formula  symmetry  method  result
cubic CeF₆Hg  Fm3̄m  r²SCAN  calculated E_g (direct) 2.41 eV; calculated band gap including spin-orbit coupling 2.18 eV
orthorhombic Ag₂MnSnTe₄  Pmn2₁  HSE  calculated E_g (direct) 0.96 eV; calculated band gap including spin-orbit coupling 0.84 eV
rhombohedral NiO₁₂Pu₃Rb₂  R3̄m  HSE  calculated E_g (direct) 2.17 eV
rhombohedral ordered Mg₀.₇₅Zn₀.₂₅Br₂  R3̄m  HSE  calculated E_g (direct) 4.53 eV; calculated band gap including spin-orbit coupling 4.37 eV; calculated E_g^dir (with SOC) 4.37 eV